We ran r²SCAN on rhombohedral La₆UO₁₂ [R3̄, no. 148] (biaxial ε∥ = +1%, (0001) plane) (remark: without LO-TO splitting) and found that its highest Γ-point phonon frequency is 687 1/cm.
When AuPd4 [I4/mmm] is calculated with PET-MAD-S 1.6 (machine-learned potential) (remark: without LO-TO splitting), the highest Γ-point phonon frequency is 215 1/cm.